Computed values

V_Si near the interface of SiO2 on the polar faces of 4H-SiC, model 3, interface 1: SiO2 on the (0001) Si-polar face of 4H-SiC, site 3.2 Å into the 4H-SiC, 4 C neighbours; HSE06 hybrid DFT (remark: one site in one model; the defect moves or rebonds away from this site; this method missed its lab check); A_iso(C-13) at the site of maximum spin density, q = +1: 120.3 MHz
C substituting for O, with H added, near the a-Al2O3/a-InGaZn4O7 interface, a-Al2O3 side of interface 1, d = 0.3 Å; HSE06 hybrid DFT (remark: one site in one model; this method missed its lab check); A_iso(C-13) at the site of maximum spin density, q = +4: 141.8 MHz
C substituting for O, with H added, near the a-HfO2/a-InGa3Zn2O8 interface, a-InGa3Zn2O8 side of interface 2, d = 6.8 Å; HSE06 hybrid DFT (remark: one site in one model; this method missed its lab check); A_iso(C-13) at the site of maximum spin density, q = +4: 78.1 MHz